We ran ωB97X-V on the transition state of the gas-phase protolysis Ru(CH3)Cp(CO)2 + HCOOH → Ru(HCOO)(CH3)(CO)2 + CpH (singlet path) and found that its interatomic distance R(Ru-C) of the cleaving bond is 2.48 Å, its Ru-C Mayer bond order (breaking bond) is 0.55, its interatomic distance R(H-O) of the cleaving bond is 1.11 Å, its H-O Mayer bond order (breaking bond) is 0.58, its r(Ru–O) for the bond being formed is 2.21 Å and its MBO(Ru···O) for the bond being formed is 0.56.
When Bi diffusing by the vacancy mechanism in nickel disilicide [Fm-3m] (on Si's site, paired with a vacancy of Si) is calculated with r²SCAN, the net atomic charge of Bi from Bader analysis, lowest-energy state is 0.42 e, the Bi magnetic moment in the lowest-energy configuration is 0 Bohr magnetons, the ground-state relaxation volume is 7.3 Å³, the shortest Bi–Ni interatomic distance in the most stable configuration is 2.46 Å and the shortest Bi–Si interatomic distance in the most stable configuration is 2.85 Å.
When HCOOH* → HCO* + OH* over Rh(111) precovered with acetylacetonate at 1.9 nm⁻² (1.57 nm² cell, acac: acetylacetonate) is calculated with r2SCAN+rVV10//rev-vdW-DF2 (remark: the same calculation in rev-vdW-DF2 missed its lab check on clean surfaces' barriers; any barrier to entering the layer is left out; the slab's lower magnetic state isn't used), the transition-state energy relative to the gas-phase reactant is -0.67 eV.
When an N atom (bonded to 1 H at 1.02 Å and 2 Si at 1.67 to 1.83 Å; 2.8 Å from the defect's centre; 1.1 Å into the amorphous Si3N4 from the interface) at an N vacancy (charge +1; 2.2 Å into the amorphous Si3N4 from the interface) in a stack of Si3N4 layer on the (111) surface of silicon is calculated with r2SCAN ΔSCF on HSE06 geometries (remark: atoms' shifts narrowly missed their lab check; one small model of the interface), the N 1s core-level shift relative to the same atom in the defect-free structure is 1.17 eV.
When the N–Ta complex (NO–TaHf) in ordered Hf0.5Zr0.5O2 [Pc] (polar orthorhombic phase, Hf and Zr in alternate (001) planes, charge +1, spin 1/2, on the O site with 2 Hf and 1 Zr at a mean 2.11 Å, about C1 symmetry, nucleus: Ta with 1 N at 2.00 Å and 6 O at 2.01 to 2.17 Å, part of the defect, 2.0 Å from the atom with the most spin) is calculated with PBEsol on HSE06 geometries (remark: this charge is never the stable one), the spin density integrated over the atom's Voronoi cell is -0.008 electrons.
We ran r²SCAN on an O atom (neighbours Ga at 1.82 Å (which has 4 O), Ga at 1.84 Å (4 O); 3.78 Å from the defect) at an O vacancy (charge 0; the missing O was bonded to 2 In and 1 Ga; nearest metals In at 1.6 Å, Ga at 1.8 Å, In at 2.7 Å, Ga at 3.0 Å and Ga at 3.3 Å) in a-InGaO (In:Ga = 1:2) (remark: not checked against measurements; a learned potential made the glass; with the core hole its sign may differ) and found that its initial-state O 1s core-level binding energy shift relative to the O average in the defect-free film is -0.14 eV and its change in the atom's initial-state O 1s binding energy on introducing the defect is -0.46 eV.
We ran r2SCAN+rVV10 on rev-vdW-DF2 geometries on an ordered monolayer of the phosphonic acid C18H39O3P (R-PO(OH)2 → RPO3H* + ½ H2, R = octadecyl) on adsorbate-free ZrN(100) (4.77 molecules per nm², 1 per cell) (remark: this kind of calculation missed its lab check; such changes were mostly too negative) and found that its work function change upon coating is 0.29 eV.
We ran transition-state theory on r2SCAN+rVV10 on the etch step *NbBr2 + *Br → NbBr3(g) (the Nb is an adatom, and takes Br from the terrace) on Nb(110) + 0.8 Br nm⁻² (terrace) (1.23 nm² cell) (remark: not checked against measurements; a higher saddle may lie on the way; the products lie above the transition state) and found that its log10 of the rate constant for crossing the barrier (in s⁻¹) at 25 °C is 4.4, its log10 of the rate constant for crossing the barrier (in s⁻¹) at 250 °C is 7.8 and its log10 of the rate constant for crossing the barrier (in s⁻¹) at 600 °C is 9.6.
When NiCl adsorbate on NiAl(100), Al-terminated is calculated with rev-vdW-DF2, the adsorbate net charge from Bader charge analysis is -2.07 e, the adsorbate-induced work function change, one adsorbate per 1.0 nm² is 0.32 eV and the wavenumber of the stiffest harmonic adsorbate mode is 292 1/cm.
We ran HSE06 on r2SCAN geometries on an extra Sn atom in phosphosilicate glass with one P to eight Si (charge +3, Fermi level at mid-gap, mean over cells' lowest sites) (remark: not checked against measurements; the glass is a bond-switching model; charge or spin leaves the guest in some cells) and found that its solution energy relative to a free Sn atom is 2.64 eV.
We ran HSE on N on O's site near the interface of Al2O3 on Al0.25Ga0.75N(0001) (1.7 Å into the amorphous Al2O3 from interface 2, the N face, (000-1), of Al0.25Ga0.75N against Al2O3, at a site bonded to 3 Al) (remark: one site in one model; includes a wider rearrangement of the stack; not converged with the cell's size; this method missed its lab check) and found that its E(+2/0) − E_V, with E_V of Al0.25Ga0.75N is 0.80 eV, its depth of the (+2/0) level below the Al0.25Ga0.75N conduction band minimum is 2.92 eV, its thermodynamic charge-state transition energy (+2/0) measured from the valence band top of amorphous Al2O3 is 1.69 eV and its energy from the +2/0 transition level up to the amorphous Al2O3 CBM is 3.75 eV.
When an H atom (neighbours Ga at 1.63 Å (which has 4 O), Zn at 1.66 Å (3 O); nearest O at 2.37 and 2.52 Å; H at 2.03 Å) at an O vacancy holding two H (charge 0; as two H on metals; the missing O was bonded to 2 Ga and 2 Zn; nearest metals Zn at 1.9 Å, Ga at 2.0 Å, Ga at 2.1 Å, Zn at 2.4 Å and Zn at 3.4 Å) in amorphous In-Ga-Zn oxide (In:Ga:Zn = 1:3:2) is calculated with r²SCAN (remark: such values missed their lab check, which had only other elements; a learned potential made the glass), the C_Q(²H) is 0.074 MHz and the EFG asymmetry parameter η is 0.47.
When a Zr atom (bonded to 4 Cl, and to 3 N of the surface) of intact adsorbed ZrCl4 on TiN(111), with a full layer of NH in the places of the next N (coverage 1.08 per nm²) is calculated with RPBE ΔSCF on r2SCAN+rVV10 geometries (remark: its lab check passed, but had no case like this; an idealized termination; its calibration, in a metal, may not carry over; less sure for a transition metal in a compound), the BE(Zr 3d5/2) relative to the Fermi edge with single-line experimental calibration is 181.24 eV.
We ran GGA-PBEsol on a single Sb adatom at an A step (with a square microfacet) of Cu(111) and found that its adatom energy at the step bottom relative to the terrace is -0.963 eV.
We ran rev-vdW-DF2 on the reaction MoO2(acac)2* → MoO(acac)2* + O* on Mo(110) precovered with 1.1 acac per nm² (1.75 nm² cell, acac: acetylacetonate) (remark: the saddle has no imaginary mode on a rigid slab; the search may have missed a lower arrangement of the layer) and found that its breaking Mo-O bond distance at the TS is 2.19 Å, its net atomic Bader charges summed over the adsorbate in the transition state is -3.27 e and its zero-point vibrational energy correction to the forward reaction barrier is -0.03 eV.
When interstitial molecular O2 in amorphous gallium zinc oxide (Ga:Zn = 1:1) (at a site beside a void where it rests at charge 0 as a triplet O2 molecule, with O bonded to Zn at 2.33 Å, and O bonded to no metal) is calculated with HSE (remark: a learned potential made the glass; not checked against measurements, and a related check on crystals missed; one site in one model), the (0/-) thermodynamic transition level below the conduction band edge is 1.40 eV.